Task: estimate the PBEsol result for the (100) surface of ordered PbS0.2Te0.8 [C2/m] (t_film = 12.9 Å).
Answer: surface energy per unit area 0.37 J m⁻²

Task: estimate the HSE06 result for the (11-20) surface of Rb2NaMnH6 [P-3m1] (t_film = 5.9 Å).
Answer: surface energy per unit area 0.24 J m⁻²

Q: What does MS-PBEl give for the (110) surface of Ru4IrNiAl4 [P4mm] (8.3 Å film) (remark: doubtful: it includes the strain energy of another functional's geometry)?
A: The surface energy per unit area is 2.38 J m⁻².

Q: What does PBEsol give for the (110) surface of HfTi2Se [Cmcm] (9.9 Å film)?
A: The surface energy per unit area is 2.13 J m⁻².